First-principles data

Task: estimate the r²SCAN result for a neutral interstitial H atom in intermetallic Ca2Rh3Ni (R-3m) (24-atom supercell).
Answer: density of states within about 0.4 eV of the Fermi level 0.781 states/eV per atom

Task: estimate the HSE06 result for Mo substituting for Pd (site 2 of 2) in intermetallic Pd2Al (Pnma) (6.25% Mo substitution).
Answer: density of states within about 0.4 eV of the Fermi level 0.307 states/eV per atom

Q: What does HSE06 give for a neutral N vacancy in HfZr2N (Cmc21) (32-atom cell)?
A: The density of states within about 0.4 eV of the Fermi level is 0.465 states/eV per atom.

Q: What does r²SCAN give for a neutral Al antisite on the Ni site (13-fold site) in intermetallic RuPtNi2Al2 (P4mm) (24-atom supercell)?
A: The density of states within about 0.4 eV of the Fermi level is 0.736 states/eV per atom.

Q: What does r2SCAN+rVV10 give for Al substituting for Fe (next to 8 Fe) in intermetallic Fe3Ir (Fm-3m) (site fraction 1/24)?
A: The density of states within about 0.4 eV of the Fermi level is 0.419 states/eV per atom, the spin polarisation near the Fermi level is -28.76 %, the net spin moment of the cell is 73.46 μB and the largest spin moment on one atom is 3.100 μB.

Q: What does GGA-PBEsol give for a neutral vanadium antisite on the Cu site in intermetallic V2Ir9Cu (P4/mmm) (48-atom supercell)?
A: The density of states within about 0.4 eV of the Fermi level is 0.758 states/eV per atom.

Task: estimate the GGA-PBEsol result for a neutral Se vacancy in Y8PtSe3S4 (R-3m) (32-atom cell).
Answer: density of states within about 0.4 eV of the Fermi level 0.484 states/eV per atom

Task: estimate the BEEF-vdW result for a neutral missing Mo atom in intermetallic TaW2Mo (Imm2) (36-atom supercell).
Answer: density of states within about 0.4 eV of the Fermi level 0.543 states/eV per atom

Task: estimate the SOGGA11 result for RbMn3Cr2S8 (C2/m).
Answer: density of states within about 0.4 eV of the Fermi level 0.586 states/eV per atom, spin polarisation near the Fermi level -27.79 % and largest spin moment on one atom 2.582 μB

Q: What does PBEsol+SOC give for intermetallic HfTaZr (P3m1)?
A: The density of states within about 0.4 eV of the Fermi level is 1.339 states/eV per atom.

Q: What does GGA-PBEsol give for a neutral Ru vacancy (4-fold site) in ScRu6P4 (P-6m2) (33-atom cell)?
A: The density of states within about 0.4 eV of the Fermi level is 0.512 states/eV per atom.

Task: estimate the HSE06 result for NiAu5Cu6 (Cmmm).
Answer: density of states within about 0.4 eV of the Fermi level 0.217 states/eV per atom

Task: estimate the GGA-PBEsol result for a neutral missing Ba atom (5-fold site) in intermetallic Ba5InAl5 (P-6m2) (33-atom supercell).
Answer: density of states within about 0.4 eV of the Fermi level 0.698 states/eV per atom

Task: estimate the GGA-PBEsol result for a neutral missing Sc atom (site 1 of 3) in scandium telluride (Sc5Te8) (C2/m) (26-atom supercell).
Answer: density of states within about 0.4 eV of the Fermi level 0.505 states/eV per atom

Q: What does GGA-PBEsol give for a neutral Ni-on-Al antisite in FeCoNiAl (F-43m) (32-atom cell)?
A: The density of states within about 0.4 eV of the Fermi level is 0.922 states/eV per atom, the spin polarisation near the Fermi level is -56.99 % and the largest spin moment on one atom is 2.767 μB.

Q: What does r²SCAN give for Ti substituting for Ca (next to 12 Au and 2 Ca) in intermetallic Ca2Au3Bi (P6/mmm) (site fraction 1/12) (remark: doubtful)?
A: The density of states within about 0.4 eV of the Fermi level is 0.327 states/eV per atom and the net spin moment of the cell is 1.198 μB.

Q: What does HSE06 give for a neutral interstitial H atom in intermetallic Ag5Al3 (Cm) (32-atom supercell)?
A: The density of states within about 0.4 eV of the Fermi level is 0.186 states/eV per atom.

Q: What does HSE06 give for TiVWSi6 (P2)?
A: The density of states within about 0.4 eV of the Fermi level is 0.266 states/eV per atom.

Q: What does HISS give for Zn substituting for Al (4-fold site) in In4Al2N5As (Cm) (site fraction 1/6)?
A: The density of states within about 0.4 eV of the Fermi level is 0.023 states/eV per atom.

Q: What does r²SCAN give for a neutral Sc vacancy in Sc6NbO12 (R-3) (38-atom cell)?
A: The density of states within about 0.4 eV of the Fermi level is 0.337 states/eV per atom.

Q: What does rVV10 give for Ge2SbSe3 (P-1)?
A: The density of states within about 0.4 eV of the Fermi level is 0.238 states/eV per atom.

Q: What does HISS give for intermetallic V3Cr4 (R-3)?
A: The density of states within about 0.4 eV of the Fermi level is 0.618 states/eV per atom.

Task: estimate the r²SCAN result for ScRh2CoC (P4/mmm).
Answer: density of states within about 0.4 eV of the Fermi level 0.384 states/eV per atom

Task: estimate the HSE06 result for a neutral H interstitial in Y2ZrPd9 (P4/mmm) (24-atom cell).
Answer: density of states within about 0.4 eV of the Fermi level 0.159 states/eV per atom

Q: What does HSE06+D3(BJ) give for Nb2WSeS5 (Cm)?
A: The density of states within about 0.4 eV of the Fermi level is 0.251 states/eV per atom.

Task: estimate the LDA result for Ni8BC3 (P422).
Answer: density of states within about 0.4 eV of the Fermi level 0.543 states/eV per atom

Task: estimate the r2SCAN-L result for Sn substituting for Ga (next to 6 Ga, 1 Rh, 4 Ru and 3 Sc) in intermetallic ScRu2RhGa4 (R-3m) (site fraction 1/16).
Answer: density of states within about 0.4 eV of the Fermi level 0.380 states/eV per atom

Q: What does r2SCAN+D3(BJ) give for a neutral Sb antisite on the Se site (site 1 of 2) in La4SnSbSe2 (P2/m) (32-atom supercell)?
A: The density of states within about 0.4 eV of the Fermi level is 0.287 states/eV per atom.

Task: estimate the r²SCAN result for scandium vanadium oxide (ScV3O6) (R3).
Answer: density of states within about 0.4 eV of the Fermi level 0.397 states/eV per atom, spin polarisation near the Fermi level 99.97 %, largest spin moment on one atom 1.907 μB and energy of mixing from V2O3 and Sc2O3 in the R-3c structure 21.58 meV/atom

Task: estimate the HISS result for S substituting for P (next to 3 Ta and 3 W) in tantalum tungsten molybdenum phosphide (TaW2MoP4) (P-6m2) (site fraction 1/16).
Answer: density of states within about 0.4 eV of the Fermi level 0.308 states/eV per atom

Task: estimate the vdW-DF-cx result for zirconium niobium nitride (Zr3Nb4N7) (Cm).
Answer: density of states within about 0.4 eV of the Fermi level 0.301 states/eV per atom

Q: What does optB86b-vdW give for W substituting for vanadium in ordered TiVGe0.5Si0.5 (P4mm) (site fraction 1/8)?
A: The density of states within about 0.4 eV of the Fermi level is 0.592 states/eV per atom.